Simulation summary

With ωB97X-D3(BJ), we obtain for the transition state of the gas-phase ligand exchange WH2Cp2 + SiH3N(CH3)2 → WH(N(CH3)2)Cp2 + SiH4 (singlet path) a breaking tungsten–hydrogen bond distance of 2.26 Å, a Mayer bond order of the breaking W–H bond of 0.38, a breaking silicon–nitrogen bond distance of 1.85 Å, a Mayer bond order of the breaking Si–N bond of 0.71, a r(W–N) for the bond being formed of 2.68 Å and a MBO(W···N) for the bond being formed of 0.21.